Q: What does DFT (PBEsol) give for beryllium telluride [F-43m] (-0.8% biaxial strain parallel to (111))?
A: The average electron effective mass is 0.34 m0.

Q: What does OFR2 give for C3H5ClN2S [P21/c] (remark: doubtful)?
A: The average electron effective mass is 5.12 m0.

Q: What does DFT (PBEsol) give for ordered Si0.5Sn0.5 [P3m1] (remark: doubtful: the gap is so narrow that the bands may be inverted)?
A: The average electron effective mass is 0.12 m0.

Task: estimate the HLE17 result for PbZn5S5Se [P3m1] (on the lattice of HgZn5S5Se).
Answer: average electron effective mass 1.19 m0

Q: What does TASK give for Sr3Sc2O5Te [P4/mmm] (remark: doubtful)?
A: The average electron effective mass is 0.66 m0.

Q: What does DFT (r2SCAN) give for C13H16Ru [P2_12_12_1] (at 8 GPa)?
A: The average electron effective mass is 3.76 m0.

Q: What does DFT (r2SCAN) give for ytterbium arsenate [I4_1/amd] (uniaxially strained by -3% along [001])?
A: The average electron effective mass is 0.43 m0.

Task: estimate the DFT (r2SCAN) result for Li2HPS4 [P1].
Answer: average electron effective mass 1.18 m0